DFT results

formula & system & method & remark & adsorption energy for molecular (undissociated) adsorption, negative if favorable [eV] \\
\hline
bare C54-TiSi2(001) & tetrakis(tert-butoxo)hafnium adsorbed, 1.57 nm² cell & rev-vdW-DF2//r2SCAN+rVV10 & not checked against measurements; the slab has a lower form & -3.20 \\
amorphous Si3N4 with 4.3 NH2 and 4.3 NH per nm² & tricarbonyl(trimethylenemethane)ruthenium adsorbed on a full inhibitor layer of benzotriazole (bound by benzotriazole + NH2* → C6H4N3* + NH3; 3.4 per nm²), less one molecule per cell,, 1.16 nm² cell & rev-vdW-DF2//r2SCAN+rVV10 & not checked against measurements; one patch of a glass that a learned potential made; the slab has a lower form & -0.61 \\
amorphous Al2O3 with 7.2 OH per nm² & 2,2,6,6-tetramethyl-3,5-heptanedione (enol) adsorbed, 2.22 nm² cell & HSE06-D3(BJ)//r2SCAN+rVV10 & not checked against measurements; one patch of a glass that a learned potential made; the slab has a lower form & -1.46 \\
methylated amorphous SiO2 (a model of SiOCH), with 2.8 Si-CH3 and 1.4 OH per nm² & AlCl3 adsorbed, 1.45 nm² cell & optB88-vdW//r2SCAN+rVV10 & not checked against measurements; one patch of a glass that a learned potential made; the slab may have a lower form & -1.42 \\